Relaxed structures from a DFT study of Cl on Se's site in free-standing monolayer WSe2 (2H) under 2% biaxial compression

They can include metastable forms and reference structures, such as a clean host or a free molecule. Learned potentials proposed many of the starting structures, and made any amorphous part.

A slab (ClSe71W36, net moment 1 μB), relaxed in HSE06:
108
Lattice="19.3288 0 0 -9.6644 16.7392 0 0 0 19" pbc="T T F"
Se 16.072 1.849 7.745
Se -1.618 4.687 7.744
Se 0.005 1.857 7.813
Se 3.208 1.868 7.837
Se 6.436 1.861 7.822
Se 9.656 1.86 7.812
Se 12.87 1.858 7.793
Se 1.621 4.624 7.827
Se 4.828 4.647 7.828
Se 8.046 4.651 7.819
Se 11.265 4.652 7.804
Se 14.487 4.655 7.789
Se 0.007 7.437 7.812
Se 3.221 7.431 7.827
Se 6.439 7.439 7.825
Se 9.658 7.443 7.817
Se 12.878 7.447 7.804
Se -3.228 7.455 7.794
Se -4.836 10.237 7.812
Se -1.61 10.234 7.81
Se 1.614 10.228 7.819
Se 4.833 10.229 7.826
Se 8.052 10.233 7.825
Se 11.27 10.235 7.819
Se -6.447 13.025 7.822
Se -3.225 13.023 7.817
Se 0 13.02 7.816
Se 3.224 13.017 7.819
Se 6.45 13.024 7.827
Se 9.664 13.024 7.828
Se -8.067 15.817 7.837
Se -4.84 15.814 7.825
Se -1.616 15.81 7.817
Se 1.608 15.806 7.81
Se 4.838 15.805 7.812
Se 8.081 15.813 7.827
W 17.671 2.818 9.376
W 0.009 0.016 9.527
W 3.216 0.003 9.519
W 6.441 0.001 9.507
W 9.664 0 9.498
W 12.885 0.005 9.488
W 16.121 0.013 9.484
W 1.6 2.774 9.527
W 4.833 2.789 9.515
W 8.052 2.79 9.503
W 11.274 2.792 9.49
W 14.492 2.785 9.465
W -3.22 5.586 9.465
W -0.005 5.561 9.484
W 3.218 5.571 9.517
W 6.44 5.579 9.511
W 9.662 5.58 9.499
W 12.881 5.583 9.483
W -1.615 8.368 9.488
W 1.609 8.368 9.504
W 4.83 8.368 9.511
W 8.052 8.371 9.508
W 11.273 8.371 9.499
W 14.494 8.37 9.49
W -6.444 11.161 9.503
W -3.222 11.16 9.498
W 0 11.158 9.501
W 3.22 11.16 9.508
W 6.444 11.162 9.511
W 9.663 11.162 9.511
W -8.053 13.949 9.515
W -1.612 13.95 9.502
W -4.834 13.951 9.507
W 1.612 13.95 9.501
W 4.833 13.952 9.504
W 8.06 13.956 9.517
Se 16.138 1.884 11.143
Se -1.616 4.611 11.144
Se 14.502 4.647 11.15
Se 3.231 1.86 11.204
Se 6.45 1.858 11.195
Se 9.671 1.861 11.182
Se 12.897 1.867 11.169
Se 1.592 4.649 11.194
Se 4.833 4.649 11.202
Se 8.057 4.649 11.19
Se 11.28 4.65 11.177
Se -3.222 7.427 11.169
Se -0.011 7.424 11.172
Se 3.215 7.439 11.195
Se 6.442 7.44 11.196
Se 9.667 7.438 11.187
Se 12.888 7.435 11.177
Se -4.83 10.223 11.182
Se -1.613 10.222 11.181
Se 1.606 10.228 11.191
Se 4.83 10.231 11.195
Se 8.053 10.23 11.196
Se 11.277 10.227 11.19
Se -6.438 13.014 11.195
Se -3.22 13.016 11.187
Se 0 13.019 11.186
Se 3.221 13.024 11.19
Se 6.44 13.025 11.195
Se 9.665 13.019 11.202
Se -8.049 15.8 11.204
Se -4.83 15.808 11.197
Se -1.607 15.809 11.187
Se 1.616 15.815 11.181
Se 4.841 15.827 11.172
Se 8.045 15.825 11.194
Cl 0.149 1.773 11.256

A slab (ClSe71W36, net moment 1 μB), relaxed in HSE06:
108
Lattice="19.3288 0 0 -9.6644 16.7392 0 0 0 19" pbc="T T F"
Se 0.001 1.854 7.736
Se 0 7.429 7.848
Se -4.84 15.814 7.85
Se 4.841 15.814 7.849
Se 3.202 1.879 7.859
Se 6.439 1.862 7.854
Se 9.665 1.862 7.857
Se 12.891 1.863 7.853
Se 16.127 1.879 7.858
Se -1.617 4.624 7.855
Se 1.617 4.624 7.855
Se 4.838 4.652 7.852
Se 8.054 4.651 7.858
Se 11.274 4.651 7.858
Se 14.491 4.652 7.851
Se -3.222 7.432 7.854
Se 3.222 7.432 7.854
Se 6.445 7.439 7.858
Se 9.664 7.44 7.859
Se 12.884 7.439 7.858
Se -4.835 10.228 7.857
Se -1.612 10.226 7.854
Se 1.612 10.226 7.854
Se 4.835 10.228 7.857
Se 8.055 10.229 7.859
Se 11.274 10.229 7.859
Se -6.449 13.023 7.856
Se -3.225 13.02 7.855
Se 0 13.019 7.853
Se 3.225 13.02 7.855
Se 6.45 13.023 7.856
Se 9.665 13.015 7.853
Se -8.077 15.817 7.858
Se -1.613 15.811 7.855
Se 1.613 15.811 7.855
Se 8.077 15.817 7.857
W 3.212 0.006 9.533
W 6.435 0.001 9.539
W 9.665 0.001 9.54
W 12.895 0.002 9.538
W 16.118 0.007 9.532
W 0 0.09 9.521
W -1.523 2.742 9.515
W 1.525 2.743 9.517
W 4.836 2.804 9.541
W 8.05 2.789 9.542
W 11.279 2.789 9.542
W 14.493 2.804 9.54
W 0 5.566 9.53
W 3.234 5.571 9.541
W 6.443 5.58 9.544
W 9.664 5.58 9.545
W 12.886 5.58 9.544
W 16.094 5.572 9.54
W -4.83 8.366 9.542
W -1.608 8.361 9.537
W 1.608 8.361 9.537
W 4.831 8.366 9.542
W 8.054 8.369 9.545
W 11.275 8.37 9.545
W -6.444 11.162 9.543
W -3.223 11.158 9.539
W 0 11.158 9.537
W 3.223 11.158 9.539
W 6.445 11.162 9.543
W 9.665 11.161 9.545
W -1.611 13.949 9.538
W 1.612 13.949 9.538
W 8.066 13.944 9.543
W 11.263 13.943 9.543
W -4.837 13.956 9.539
W 4.837 13.956 9.539
Se 3.195 1.868 11.21
Se 6.437 1.859 11.228
Se 9.665 1.86 11.226
Se 12.893 1.859 11.227
Se 16.135 1.868 11.209
Se -1.602 4.623 11.211
Se 1.601 4.624 11.212
Se 8.053 4.649 11.23
Se 11.276 4.649 11.23
Se 4.835 4.651 11.234
Se 14.494 4.651 11.233
Se -3.216 7.432 11.226
Se 0 7.423 11.221
Se 3.217 7.432 11.225
Se 6.442 7.439 11.23
Se 9.665 7.439 11.231
Se 12.887 7.439 11.23
Se -4.832 10.229 11.226
Se -1.61 10.224 11.222
Se 1.61 10.225 11.222
Se 4.832 10.229 11.226
Se 8.053 10.23 11.23
Se 11.276 10.23 11.23
Se -6.445 13.026 11.227
Se -3.224 13.021 11.223
Se 0 13.018 11.223
Se 3.224 13.021 11.223
Se 6.446 13.026 11.226
Se 9.665 13.017 11.236
Se -8.07 15.829 11.213
Se -4.845 15.817 11.223
Se -1.614 15.81 11.222
Se 1.615 15.81 11.222
Se 4.845 15.817 11.223
Se 8.069 15.829 11.214
Cl 0.003 1.849 11.264

A slab (ClSe71W36, charge -1), relaxed in HSE06:
108
Lattice="19.3288 0 0 -9.6644 16.7392 0 0 0 19" pbc="T T F"
Se 0 1.874 7.522
Se -8.055 15.798 7.615
Se 8.055 15.798 7.614
Se 3.169 1.904 7.717
Se 6.425 1.869 7.694
Se 9.665 1.866 7.695
Se 12.904 1.869 7.694
Se 16.159 1.903 7.716
Se 8.053 4.649 7.699
Se 11.277 4.649 7.699
Se 4.835 4.653 7.694
Se 14.494 4.653 7.695
Se -3.213 7.429 7.691
Se 0 7.413 7.697
Se 3.213 7.429 7.691
Se 6.44 7.435 7.696
Se 9.665 7.434 7.692
Se 12.889 7.435 7.696
Se -4.829 10.221 7.684
Se -1.608 10.218 7.691
Se 1.608 10.218 7.691
Se 4.829 10.221 7.684
Se 8.051 10.22 7.676
Se 11.279 10.22 7.677
Se -6.438 13.013 7.658
Se -3.219 13.018 7.677
Se 0 13.018 7.681
Se 3.219 13.018 7.677
Se 6.438 13.013 7.658
Se 9.664 13.004 7.652
Se -4.836 15.821 7.665
Se -1.612 15.816 7.685
Se 1.612 15.816 7.685
Se 4.836 15.821 7.665
Se -1.608 4.581 7.766
Se 1.608 4.582 7.766
W 0 0.075 9.213
W 8.06 13.949 9.326
W 11.269 13.949 9.326
W -4.84 13.956 9.35
W 4.84 13.956 9.349
W -6.468 16.735 9.335
W 6.468 16.735 9.335
W 6.43 0 9.367
W 9.664 0.002 9.372
W 12.899 0 9.367
W -1.447 2.669 9.416
W 1.446 2.67 9.417
W 4.831 2.815 9.388
W 8.047 2.787 9.381
W 11.282 2.787 9.381
W 14.498 2.815 9.388
W 0 5.579 9.406
W 3.253 5.586 9.389
W 6.442 5.578 9.385
W 9.665 5.579 9.382
W 12.887 5.578 9.385
W 16.077 5.586 9.389
W -4.824 8.368 9.377
W -1.605 8.359 9.382
W 1.605 8.359 9.382
W 4.825 8.368 9.376
W 8.054 8.371 9.373
W 11.275 8.371 9.373
W -6.444 11.165 9.359
W -3.223 11.16 9.366
W 0 11.16 9.37
W 3.223 11.16 9.366
W 6.444 11.165 9.359
W 9.664 11.158 9.352
W -1.612 13.951 9.364
W 1.612 13.951 9.364
Se 3.183 1.843 11.048
Se 16.146 1.842 11.048
Se 8.056 10.241 11.047
Se 11.273 10.241 11.047
Se -6.46 13.041 11.033
Se -3.233 13.028 11.042
Se 3.233 13.028 11.042
Se 6.46 13.041 11.032
Se 9.664 13.032 11.019
Se -4.866 15.815 11.034
Se 4.866 15.814 11.034
Se -8.119 15.859 10.985
Se 8.119 15.859 10.985
Se 6.429 1.852 11.063
Se 9.664 1.857 11.061
Se 12.9 1.852 11.063
Se -1.621 4.622 11.053
Se 1.622 4.623 11.054
Se 8.054 4.647 11.067
Se 11.275 4.647 11.068
Se 4.838 4.653 11.083
Se 14.491 4.653 11.084
Se -3.219 7.443 11.075
Se 0 7.437 11.082
Se 3.22 7.443 11.074
Se 6.444 7.446 11.062
Se 9.664 7.445 11.061
Se 12.885 7.446 11.062
Se -4.837 10.238 11.051
Se -1.613 10.233 11.054
Se 1.613 10.233 11.054
Se 4.837 10.238 11.05
Se 0 13.024 11.051
Se -1.619 15.809 11.051
Se 1.619 15.809 11.051
Cl 0.002 2.13 11.478

A slab (ClSe71W36, charge -2, net moment 1 μB), relaxed in HSE06:
108
Lattice="19.3288 0 0 -9.6644 16.7392 0 0 0 19" pbc="T T F"
Se -0.021 1.872 7.456
Se 12.871 1.854 7.631
Se 16.077 1.851 7.563
Se -1.618 4.679 7.564
Se 11.266 4.65 7.649
Se 14.484 4.657 7.617
Se 0.014 7.428 7.642
Se 12.88 7.447 7.649
Se -3.224 7.454 7.631
Se 4.848 15.802 7.641
Se 3.164 1.899 7.737
Se 6.424 1.857 7.663
Se 9.65 1.861 7.661
Se 1.637 4.556 7.72
Se 4.841 4.656 7.674
Se 8.049 4.65 7.67
Se 3.219 7.431 7.655
Se 6.441 7.442 7.674
Se 9.659 7.443 7.667
Se -4.84 10.241 7.662
Se -1.611 10.235 7.652
Se 1.613 10.226 7.663
Se 4.835 10.228 7.674
Se 8.05 10.23 7.674
Se 11.272 10.233 7.67
Se -6.45 13.037 7.663
Se -3.234 13.031 7.669
Se -0.005 13.022 7.659
Se 3.225 13.018 7.663
Se 6.449 13.026 7.655
Se 9.663 13.009 7.674
Se -8.117 15.84 7.739
Se -4.867 15.829 7.677
Se -1.627 15.814 7.669
Se 1.606 15.806 7.652
Se 8.147 15.834 7.719
W -1.591 2.775 9.158
W 9.664 0 9.342
W 12.894 -0.001 9.323
W 16.12 0.026 9.305
W 11.279 2.788 9.332
W 14.5 2.791 9.291
W -0.016 5.555 9.306
W 9.668 5.579 9.347
W 12.886 5.579 9.322
W 16.107 5.575 9.291
W -4.829 8.367 9.332
W -1.606 8.362 9.323
W 1.61 8.359 9.343
W 11.277 8.367 9.347
W -3.222 11.159 9.342
W -0.002 11.16 9.342
W 3.219 11.16 9.35
W -1.613 13.95 9.348
W 1.609 13.95 9.342
W 4.84 13.955 9.343
W 3.21 0.007 9.384
W 6.426 0.003 9.359
W 0.024 0.262 9.394
W 1.399 2.637 9.393
W 4.862 2.819 9.366
W 8.041 2.784 9.352
W 3.256 5.597 9.359
W 6.446 5.584 9.359
W 4.819 8.366 9.356
W 8.051 8.371 9.357
W -6.444 11.173 9.352
W 6.439 11.173 9.356
W 9.662 11.154 9.359
W 8.055 13.911 9.359
W 11.265 13.909 9.366
W -4.844 13.962 9.359
Se 16.182 1.892 10.95
Se -1.602 4.566 10.948
Se 3.207 1.888 11.043
Se 9.672 1.862 11.023
Se 12.915 1.863 11.001
Se 1.592 4.599 10.998
Se 8.062 4.649 11.037
Se 11.289 4.645 11.018
Se 14.513 4.64 10.985
Se -3.21 7.412 11.001
Se -0.009 7.401 11.005
Se 6.441 7.444 11.043
Se 9.669 7.437 11.034
Se 12.897 7.429 11.018
Se -4.83 10.222 11.023
Se -1.611 10.215 11.019
Se 1.604 10.222 11.027
Se 4.828 10.231 11.035
Se 8.048 10.229 11.043
Se 11.28 10.223 11.037
Se -3.224 13.018 11.031
Se 0 13.019 11.028
Se 3.224 13.028 11.027
Se -8.087 15.809 11.042
Se -1.611 15.811 11.031
Se 1.623 15.816 11.019
Se 4.861 15.836 11.005
Se 8.087 15.851 10.998
Se 6.44 1.856 11.056
Se 4.84 4.661 11.052
Se 3.207 7.44 11.052
Se -6.442 13.024 11.056
Se 6.435 13.032 11.052
Se 9.658 13.007 11.052
Se -4.847 15.818 11.058
Cl 0.192 1.75 11.544

A slab (ClSe71W36, charge +1), relaxed in rev-vdW-DF2:
108
Lattice="19.4298 0 0 -9.7149 16.8267 0 0 0 19" pbc="T T F"
Se 0 1.869 7.78
Se 3.24 1.878 7.79
Se 6.477 1.873 7.802
Se 9.715 1.872 7.804
Se 12.953 1.873 7.803
Se 16.189 1.878 7.79
Se -1.628 4.671 7.79
Se 1.627 4.672 7.79
Se 4.859 4.676 7.803
Se 8.097 4.676 7.804
Se 11.333 4.676 7.804
Se 14.57 4.675 7.804
Se -3.241 7.477 7.803
Se 0 7.475 7.802
Se 3.242 7.477 7.803
Se 6.479 7.479 7.804
Se 9.715 7.479 7.805
Se 12.952 7.478 7.804
Se -4.859 10.282 7.804
Se -1.62 10.281 7.803
Se 1.62 10.281 7.803
Se 4.859 10.282 7.805
Se 8.097 10.281 7.804
Se 11.333 10.281 7.804
Se -6.48 13.085 7.803
Se -3.24 13.087 7.803
Se 0 13.087 7.803
Se 3.24 13.087 7.803
Se 6.479 13.085 7.803
Se 9.715 13.085 7.804
Se -8.103 15.886 7.79
Se -4.861 15.893 7.801
Se -1.62 15.893 7.803
Se 1.62 15.893 7.803
Se 4.86 15.893 7.802
Se 8.102 15.886 7.79
W 3.223 0.009 9.5
W 6.473 0.004 9.508
W 9.715 0.002 9.509
W 12.957 0.004 9.508
W 16.207 0.009 9.5
W 1.624 2.808 9.485
W 4.854 2.805 9.51
W 8.094 2.807 9.511
W 11.335 2.807 9.511
W 14.575 2.804 9.511
W 17.804 2.808 9.485
W -3.237 5.606 9.51
W 0 5.591 9.5
W 3.237 5.606 9.51
W 6.478 5.609 9.512
W 9.715 5.609 9.512
W 12.953 5.609 9.512
W -1.621 8.409 9.508
W 1.621 8.408 9.508
W 4.859 8.411 9.511
W 8.097 8.413 9.512
W 11.334 8.413 9.512
W 14.571 8.411 9.511
W -3.239 11.217 9.509
W 0 11.216 9.509
W 3.24 11.217 9.51
W 6.479 11.217 9.511
W 9.715 11.217 9.512
W 12.951 11.218 9.511
W -8.098 14.025 9.51
W -4.863 14.023 9.508
W -1.621 14.023 9.508
W 1.621 14.023 9.509
W 4.863 14.023 9.509
W 8.098 14.025 9.511
W 9.714 16.82 9.485
Cl -0.001 1.87 11.07
Se 3.229 1.872 11.21
Se 6.475 1.87 11.216
Se 9.715 1.87 11.216
Se 12.954 1.87 11.217
Se 16.201 1.872 11.211
Se -1.617 4.665 11.211
Se 1.616 4.665 11.21
Se 4.858 4.675 11.217
Se 8.096 4.674 11.219
Se 11.334 4.674 11.219
Se 14.572 4.674 11.218
Se -3.238 7.477 11.216
Se 0 7.467 11.209
Se 3.238 7.477 11.216
Se 6.477 7.478 11.219
Se 9.715 7.478 11.22
Se 12.953 7.479 11.219
Se -4.858 10.283 11.216
Se -1.619 10.28 11.215
Se 1.619 10.28 11.215
Se 4.858 10.283 11.217
Se 8.096 10.282 11.22
Se 11.334 10.283 11.219
Se -6.478 13.088 11.216
Se -3.241 13.089 11.214
Se 0 13.087 11.214
Se 3.241 13.089 11.215
Se 6.478 13.088 11.217
Se 9.715 13.086 11.218
Se -8.102 15.899 11.21
Se -4.867 15.898 11.209
Se -1.622 15.893 11.214
Se 1.621 15.893 11.215
Se 4.867 15.898 11.209
Se 8.103 15.899 11.211

A slab (ClSe71W36, net moment 1 μB), relaxed in rev-vdW-DF2:
108
Lattice="19.4298 0 0 -9.7149 16.8267 0 0 0 19" pbc="T T F"
Se 0 1.874 7.78
Se 3.234 1.884 7.792
Se 6.474 1.873 7.802
Se 9.715 1.871 7.805
Se 12.956 1.873 7.801
Se 16.196 1.884 7.791
Se -1.619 4.672 7.78
Se 1.619 4.672 7.78
Se 4.855 4.675 7.808
Se 8.096 4.674 7.804
Se 11.334 4.674 7.804
Se 14.575 4.675 7.808
Se -3.24 7.475 7.804
Se 0 7.474 7.803
Se 3.24 7.475 7.804
Se 6.478 7.479 7.804
Se 9.715 7.48 7.804
Se 12.952 7.479 7.804
Se -4.859 10.282 7.807
Se -1.619 10.281 7.802
Se 1.619 10.281 7.802
Se 4.859 10.282 7.807
Se 8.099 10.28 7.798
Se 11.331 10.28 7.798
Se -6.479 13.086 7.798
Se -3.24 13.09 7.801
Se 0 13.09 7.803
Se 3.24 13.089 7.801
Se 6.479 13.086 7.798
Se 9.715 13.085 7.797
Se -8.106 15.881 7.771
Se -4.866 15.9 7.808
Se -1.617 15.893 7.797
Se 1.617 15.893 7.797
Se 4.866 15.9 7.807
Se 8.106 15.88 7.771
W 3.199 0.01 9.496
W 6.482 0.002 9.507
W 12.948 0.002 9.507
W 16.231 0.01 9.495
W -1.618 2.828 9.491
W 1.618 2.828 9.491
W 4.852 2.803 9.51
W 8.092 2.806 9.511
W 11.337 2.806 9.51
W 14.578 2.803 9.509
W -3.22 5.601 9.512
W 0 5.586 9.504
W 3.22 5.601 9.512
W 6.48 5.611 9.512
W 9.715 5.608 9.512
W 12.95 5.611 9.511
W -1.621 8.41 9.509
W 1.621 8.41 9.509
W 4.859 8.41 9.511
W 8.095 8.415 9.511
W 11.334 8.415 9.511
W 14.57 8.41 9.51
W -3.236 11.22 9.509
W 0 11.215 9.508
W 3.236 11.22 9.509
W 6.487 11.218 9.508
W 9.715 11.213 9.508
W 12.943 11.218 9.508
W -8.097 14.029 9.503
W -4.862 14.022 9.505
W -1.622 14.028 9.508
W 1.622 14.028 9.508
W 4.862 14.022 9.505
W 8.097 14.028 9.503
W 0 16.824 9.51
W 9.714 16.804 9.466
Cl 0 1.898 11.117
Se 3.225 1.875 11.209
Se 6.474 1.869 11.216
Se 9.715 1.87 11.215
Se 12.956 1.869 11.216
Se 16.205 1.875 11.208
Se -1.608 4.67 11.229
Se 1.608 4.67 11.229
Se 4.854 4.674 11.214
Se 8.096 4.673 11.219
Se 11.334 4.673 11.219
Se 14.575 4.674 11.214
Se -3.237 7.476 11.217
Se 0 7.468 11.211
Se 3.237 7.477 11.217
Se 6.477 7.48 11.218
Se 9.715 7.481 11.218
Se 12.953 7.48 11.218
Se -4.859 10.285 11.212
Se -1.618 10.281 11.215
Se 1.618 10.281 11.215
Se 4.859 10.285 11.212
Se 8.099 10.283 11.22
Se 11.331 10.283 11.22
Se -6.481 13.092 11.213
Se -3.242 13.092 11.213
Se 0 13.091 11.213
Se 3.242 13.092 11.213
Se 6.481 13.093 11.213
Se 9.715 13.09 11.21
Se -8.115 15.898 11.213
Se -4.877 15.902 11.199
Se -1.619 15.892 11.22
Se 1.619 15.892 11.22
Se 4.877 15.902 11.198
Se 8.115 15.898 11.213

A slab (ClSe71W36, charge -1), relaxed in rev-vdW-DF2:
108
Lattice="19.4298 0 0 -9.7149 16.8267 0 0 0 19" pbc="T T F"
Se 0.001 1.869 7.568
Se 3.201 1.903 7.814
Se 6.468 1.872 7.787
Se 9.714 1.873 7.797
Se 12.961 1.872 7.787
Se 16.228 1.903 7.814
Se -1.63 4.627 7.813
Se 1.63 4.627 7.813
Se 4.868 4.681 7.787
Se 8.097 4.676 7.797
Se 11.332 4.676 7.797
Se 14.561 4.681 7.787
Se -3.236 7.471 7.787
Se 0 7.459 7.785
Se 3.236 7.471 7.787
Se 6.478 7.48 7.797
Se 9.715 7.479 7.798
Se 12.951 7.48 7.797
Se -4.861 10.282 7.797
Se -1.62 10.277 7.794
Se 1.62 10.277 7.794
Se 4.86 10.282 7.797
Se 8.096 10.282 7.797
Se 11.333 10.282 7.797
Se -6.483 13.094 7.787
Se -3.244 13.09 7.794
Se 0 13.088 7.79
Se 3.244 13.09 7.794
Se 6.482 13.094 7.787
Se 9.715 13.076 7.787
Se -8.143 15.908 7.815
Se -4.875 15.902 7.786
Se -1.625 15.896 7.794
Se 1.624 15.896 7.794
Se 4.875 15.902 7.786
Se 8.143 15.908 7.814
W 3.224 0.009 9.49
W 6.462 0.004 9.496
W 9.715 0.002 9.497
W 12.967 0.003 9.496
W 16.205 0.009 9.49
W 0 0.194 9.475
W -1.451 2.709 9.473
W 1.452 2.71 9.473
W 4.873 2.83 9.499
W 8.088 2.802 9.5
W 11.342 2.802 9.5
W 14.556 2.83 9.499
W 0 5.592 9.489
W 3.268 5.61 9.499
W 6.478 5.611 9.502
W 9.715 5.609 9.504
W 12.951 5.61 9.502
W 16.162 5.61 9.499
W -4.851 8.409 9.5
W -1.615 8.4 9.496
W 1.614 8.4 9.496
W 4.851 8.409 9.501
W 8.096 8.414 9.504
W 11.334 8.414 9.504
W -6.478 11.227 9.501
W -3.24 11.217 9.497
W 0 11.218 9.495
W 3.24 11.217 9.498
W 6.477 11.227 9.501
W 9.715 11.216 9.503
W -4.868 14.034 9.496
W -1.62 14.023 9.496
W 1.619 14.023 9.496
W 4.867 14.034 9.496
W 8.11 13.997 9.5
W 11.32 13.997 9.499
Se 3.195 1.89 11.177
Se 6.465 1.867 11.21
Se 9.715 1.87 11.202
Se 12.964 1.867 11.21
Se 16.234 1.89 11.177
Se -1.614 4.628 11.177
Se 1.614 4.628 11.178
Se 4.864 4.678 11.215
Se 8.095 4.673 11.209
Se 11.334 4.673 11.209
Se 14.565 4.678 11.214
Se -3.231 7.471 11.21
Se 0 7.453 11.201
Se 3.23 7.471 11.21
Se 6.475 7.48 11.209
Se 9.715 7.479 11.21
Se 12.954 7.479 11.208
Se -4.858 10.283 11.202
Se -1.618 10.276 11.198
Se 1.618 10.276 11.198
Se 4.857 10.283 11.203
Se 8.095 10.284 11.209
Se 11.335 10.284 11.209
Se -6.48 13.099 11.211
Se -3.244 13.093 11.198
Se 0 13.088 11.201
Se 3.243 13.092 11.199
Se 6.479 13.099 11.211
Se 9.715 13.08 11.215
Se -8.134 15.919 11.178
Se -4.88 15.906 11.202
Se -1.626 15.895 11.198
Se 1.625 15.895 11.198
Se 4.88 15.905 11.202
Se 8.133 15.919 11.178
Cl 0.001 1.868 11.432

A slab (ClSe71W36, charge -2, net moment 1 μB), relaxed in rev-vdW-DF2:
108
Lattice="19.4298 0 0 -9.7149 16.8267 0 0 0 19" pbc="T T F"
Se 0 1.861 7.462
Se -6.471 13.083 7.644
Se 6.471 13.083 7.644
Se 9.715 13.074 7.634
Se -8.098 15.88 7.597
Se 8.098 15.88 7.598
Se 3.18 1.927 7.714
Se 6.467 1.87 7.661
Se 9.715 1.873 7.68
Se 12.963 1.87 7.661
Se 16.249 1.927 7.714
Se -1.622 4.615 7.735
Se 1.622 4.614 7.735
Se 4.86 4.677 7.683
Se 8.095 4.673 7.681
Se 11.335 4.673 7.681
Se 14.57 4.677 7.682
Se 0 7.444 7.678
Se -3.226 7.469 7.667
Se 3.226 7.469 7.667
Se 6.475 7.476 7.679
Se 9.715 7.473 7.675
Se 12.954 7.476 7.679
Se -4.855 10.273 7.675
Se -1.616 10.27 7.678
Se 1.616 10.27 7.678
Se 4.855 10.273 7.675
Se 8.094 10.277 7.661
Se 11.336 10.277 7.661
Se -3.235 13.087 7.663
Se 0 13.083 7.666
Se 3.235 13.087 7.663
Se -4.864 15.908 7.655
Se -1.619 15.896 7.667
Se 1.619 15.896 7.667
Se 4.864 15.908 7.655
W 0.001 0.069 9.221
W 3.202 -0.001 9.339
W 16.227 -0.001 9.339
W 8.101 14.022 9.333
W 11.329 14.022 9.333
W 6.472 0.005 9.371
W 12.958 0.005 9.371
W -1.407 2.702 9.407
W 1.406 2.701 9.407
W 4.884 2.818 9.386
W 8.083 2.796 9.383
W 11.346 2.796 9.383
W 14.546 2.819 9.386
W 0 5.599 9.406
W 3.266 5.626 9.392
W 6.478 5.609 9.387
W 9.715 5.606 9.386
W 12.951 5.609 9.387
W 16.164 5.626 9.392
W -4.845 8.404 9.382
W -1.613 8.397 9.387
W 1.613 8.397 9.387
W 4.845 8.404 9.382
W 8.099 8.417 9.379
W 11.331 8.417 9.379
W -6.482 11.227 9.366
W -3.238 11.219 9.373
W 0 11.217 9.377
W 3.238 11.219 9.373
W 6.482 11.227 9.366
W 9.715 11.216 9.359
W -4.863 14.029 9.357
W -1.617 14.024 9.371
W 1.617 14.024 9.371
W 4.863 14.029 9.357
W 0 16.824 9.378
Se 9.715 13.102 11.048
Se -8.16 15.941 11.013
Se 8.161 15.941 11.013
Se 3.188 1.878 11.051
Se 6.469 1.857 11.1
Se 9.715 1.867 11.082
Se 12.961 1.857 11.1
Se 16.242 1.878 11.05
Se -1.629 4.646 11.086
Se 1.629 4.645 11.086
Se 4.862 4.673 11.098
Se 8.096 4.671 11.091
Se 11.334 4.671 11.091
Se 14.567 4.673 11.098
Se -3.231 7.48 11.108
Se 0 7.462 11.108
Se 3.231 7.48 11.108
Se 6.479 7.484 11.088
Se 9.715 7.482 11.087
Se 12.951 7.484 11.088
Se -4.863 10.288 11.073
Se -1.62 10.283 11.081
Se 1.62 10.283 11.081
Se 4.863 10.288 11.073
Se 8.099 10.295 11.076
Se 11.33 10.295 11.076
Se -6.492 13.112 11.062
Se -3.249 13.097 11.07
Se 0 13.09 11.08
Se 3.249 13.097 11.07
Se 6.492 13.112 11.062
Se -4.894 15.905 11.055
Se -1.626 15.892 11.081
Se 1.626 15.892 11.081
Se 4.894 15.905 11.055
Cl 0 2.071 11.538
